First-principles data

Within r²SCAN, K2CaBr4 (space group C2/m) is found to have an average ε∞ of 2.732 and a static refractive index n(0) averaged over directions of 1.653.
Within HSE06, HfV4W (space group F-43m) is found to have a ΔEf of -0.04 eV per atom.